{"formula": "polar orthorhombic (Pca21) ZrO2 with Y on 12.5% of the cation sites and compensating vacancies on 3.12% of the O sites, with the dopants filling adjacent cation planes in turn, normal to the polar phase's b axis", "case": "stress-free, Zr28Y4O62 cell, uniform polarization reversal through the tetragonal structure", "xc": "r²SCAN+rVV10", "remark": "the polar phase is strongly distorted; includes an atom's hop to another site", "volume per cation site at the transition state [Å3]": 34.29, "theoretical band gap (at the transition state) [eV]": 4.34}
{"formula": "ZrO2 (Pca2₁) doped with Ge at 6.25% of the cation sublattice", "case": "clamped to the polar phase's (001) plane at +1% biaxial strain, in its own lowest orientation, one quasi-random Zr30Ge2O64 cell", "xc": "r²SCAN+rVV10", "volume per cation site [Å3]": 34.16, "average biaxial film stress σ_f (compressive negative) [GPa]": 2.4}
{"formula": "Ca and Si co-doped wurtzite AlN (16.7% and 16.7% of cation sites, respectively)", "case": "stress-free, one quasi-random Al32Ca8Si8N48 cell, lowest unconstrained path found for polarization reversal in 48 formula units", "xc": "r²SCAN+rVV10", "volume per cation site at the transition state [Å3]": 22.55, "saddle-point c/a ratio": 1.609, "theoretical band gap (at the transition state) [eV]": 2.81}
{"formula": "monoclinic (P21/c) Hf0.5Zr0.5O2 with Al on 6.25% of the cation sites and compensating vacancies on 1.56% of the O sites", "case": "clamped to the polar phase's (001) plane at -1% biaxial strain, in its own lowest orientation, one quasi-random Hf15Zr15Al2O63 cell", "xc": "r²SCAN+rVV10", "volume per cation site [Å3]": 33.78, "average biaxial film stress σ_f (compressive negative) [GPa]": -4.3}
{"formula": "rock salt GaN with compensating vacancies on 2.08% of the cation sites and compensating vacancies on 2.08% of the N sites", "case": "stress-free, Ga47N47 cell", "xc": "r²SCAN+rVV10", "volume per cation site [Å3]": 18.77}
{"formula": "GaN (wurtzite), La content 4.17% of cation sites", "case": "stress-free, one quasi-random Ga46La2N48 cell, uniform polarization reversal through the layered hexagonal structure", "xc": "r²SCAN+rVV10", "volume per cation site at the transition state [Å3]": 22.99, "saddle-point c/a ratio": 1.426, "theoretical band gap (at the transition state) [eV]": 1.73}
{"formula": "tetragonal (P42/nmc) ZrO2:Gd with Gd at a cation-site fraction of 6.25% and compensating V_O at an O-site fraction of 1.56%", "case": "clamped to the polar phase's (111) plane at +2% biaxial strain, in its own lowest orientation, one quasi-random Zr30Gd2O63 cell", "xc": "r²SCAN+rVV10", "remark": "the tetragonal cell is distorted, and is tetragonal only on average", "volume per cation site [Å3]": 34.62, "average biaxial film stress σ_f (compressive negative) [GPa]": 4.1}
{"formula": "tetragonal (P42/nmc) ZrO2 with Ca on 3.12% of the cation sites and compensating vacancies on 1.56% of the O sites", "case": "clamped to the polar phase's (111) plane at -1% biaxial strain, in its own lowest orientation, one quasi-random Zr31CaO63 cell", "xc": "r²SCAN+rVV10", "volume per cation site [Å3]": 33.52, "average biaxial film stress σ_f (compressive negative) [GPa]": -1.0}
{"formula": "wurtzite Al0.67Sc0.33N with Ga on 8.33% of the cation sites", "case": "stress-free, one quasi-random Al28Sc16Ga4N48 cell, uniform polarization reversal through the layered hexagonal structure", "xc": "r²SCAN+rVV10", "volume per cation site at the transition state [Å3]": 22.12, "saddle-point c/a ratio": 1.286, "theoretical band gap (at the transition state) [eV]": 2.06}
{"formula": "t-HfO2 (P42/nmc)", "case": "clamped to the polar phase's (011) plane at -1% biaxial strain, in its own lowest orientation", "xc": "r²SCAN+rVV10", "remark": "the tetragonal cell is distorted, and is tetragonal only on average", "volume per cation site [Å3]": 33.56, "average biaxial film stress σ_f (compressive negative) [GPa]": 3.5}
{"formula": "wurtzite AlN with Zn on 8.33% of the cation sites and Si on 8.33% of the cation sites", "case": "(0001) film at -3% biaxial strain, one quasi-random Al40Zn4Si4N48 cell, lowest unconstrained path found for polarization reversal in 48 formula units", "xc": "r²SCAN+rVV10", "volume per cation site at the transition state [Å3]": 20.29, "saddle-point c/a ratio": 1.723, "theoretical band gap (at the transition state) [eV]": 3.71}
{"formula": "antipolar o-HfO2 (Pbca) with 12.5% of cation sites occupied by Sc and 12.5% by Nb", "case": "stress-free, one quasi-random Hf24Sc4Nb4O64 cell", "xc": "r²SCAN+rVV10", "volume per cation site [Å3]": 32.47}
{"formula": "polar Pca2₁ ZrO2 containing Mg on 3.12% of cation sites together with compensating O-site vacancies on 1.56% of O sites", "case": "(111) film at +1% biaxial strain, one quasi-random Zr31MgO63 cell, uniform polarization reversal through the tetragonal structure", "xc": "r²SCAN+rVV10", "volume per cation site at the transition state [Å3]": 34.12, "theoretical band gap (at the transition state) [eV]": 4.37}
{"formula": "wurtzite AlN with Y on 16.7% of the cation sites, with the dopants filling whole columns along c", "case": "stress-free, Al40Y8N48 cell", "xc": "r²SCAN+rVV10", "volume per cation site [Å3]": 22.78, "c/a lattice parameter ratio": 1.569, "average internal parameter u": 0.3881}
{"formula": "polar Pca2₁ phase of Hf0.5Zr0.5O2 with 6.25 cat.% Ta and N on 3.12% of anion sites", "case": "stress-free, one quasi-random Hf15Zr15Ta2O62N2 cell", "xc": "r²SCAN+rVV10", "volume per cation site [Å3]": 33.38, "average polar distortion amplitude per anion, measured from the fluorite positions [Å]": 0.284}
{"formula": "Zn and Zr co-doped wurtzite AlN (8.33% and 8.33% of cation sites, respectively)", "case": "stress-free, one quasi-random Al40Zn4Zr4N48 cell, lowest unconstrained path found for polarization reversal in 48 formula units", "xc": "r²SCAN+rVV10", "volume per cation site at the transition state [Å3]": 22.04, "saddle-point c/a ratio": 1.576, "theoretical band gap (at the transition state) [eV]": 2.51}
{"formula": "AlN (wurtzite), B content 8.33% of cation sites", "case": "(0001) film at +3% biaxial strain, one quasi-random Al44B4N48 cell, uniform polarization reversal through the layered hexagonal structure", "xc": "r²SCAN+rVV10", "volume per cation site at the transition state [Å3]": 18.82, "saddle-point c/a ratio": 1.387, "theoretical band gap (at the transition state) [eV]": 3.83}
{"formula": "Er-doped m-Hf0.5Zr0.5O2 (P21/c), 6.25 cat% Er, with 1.56% compensating O vacancies", "case": "clamped to the polar phase's (001) plane at +2% biaxial strain, in its own lowest orientation, one quasi-random Hf15Zr15Er2O63 cell", "xc": "r²SCAN+rVV10", "volume per cation site [Å3]": 35.20, "average biaxial film stress σ_f (compressive negative) [GPa]": 0.0}
{"formula": "polar orthorhombic (Pca21) Hf0.5Zr0.5O2 with Y on 12.5% of the cation sites and Ta on 12.5% of the cation sites", "case": "stress-free, one quasi-random Hf12Zr12Y4Ta4O64 cell", "xc": "r²SCAN+rVV10", "volume per cation site [Å3]": 33.82, "average polar distortion amplitude per anion, measured from the fluorite positions [Å]": 0.284}
{"formula": "tetragonal (P42/nmc) ZrO2:Sr with Sr at a cation-site fraction of 3.12% and compensating V_O at an O-site fraction of 1.56%", "case": "clamped to the polar phase's (001) plane at -3% biaxial strain, in its own lowest orientation, one quasi-random Zr31SrO63 cell", "xc": "r²SCAN+rVV10", "volume per cation site [Å3]": 33.06, "average biaxial film stress σ_f (compressive negative) [GPa]": -9.1}
{"formula": "tetragonal (P42/nmc) ZrO2:Be with Be at a cation-site fraction of 3.12% and compensating V_O at an O-site fraction of 1.56%", "case": "clamped to the polar phase's (001) plane at -2% biaxial strain, in its own lowest orientation, one quasi-random Zr31BeO63 cell", "xc": "r²SCAN+rVV10", "volume per cation site [Å3]": 32.84, "average biaxial film stress σ_f (compressive negative) [GPa]": -5.9}
{"formula": "polar Pca2₁ phase of Hf0.5Zr0.5O2 with 6.25 cat.% Gd and F on 3.12% of anion sites", "case": "stress-free, one quasi-random Hf15Zr15Gd2O62F2 cell, uniform polarization reversal through the tetragonal structure", "xc": "r²SCAN+rVV10", "remark": "4f levels left out", "volume per cation site at the transition state [Å3]": 34.06, "theoretical band gap (at the transition state) [eV]": 4.80}
{"formula": "vacancy-compensated Sr-doped HfO2 in the antipolar Pbca structure, 3.12% Sr on cation sites, 1.56% V_O on O sites", "case": "clamped to the polar phase's (001) plane at -1% biaxial strain, in its own lowest orientation, one quasi-random Hf31SrO63 cell", "xc": "r²SCAN+rVV10", "volume per cation site [Å3]": 32.89, "average biaxial film stress σ_f (compressive negative) [GPa]": -3.2}
{"formula": "polar Pca2₁ HfO2 containing Ba on 3.12% of cation sites together with compensating O-site vacancies on 1.56% of O sites", "case": "(001) film at -2% biaxial strain, one quasi-random Hf31BaO63 cell", "xc": "r²SCAN+rVV10", "volume per cation site [Å3]": 32.52, "average polar distortion amplitude per anion, measured from the fluorite positions [Å]": 0.305, "average biaxial film stress σ_f (compressive negative) [GPa]": -9.8}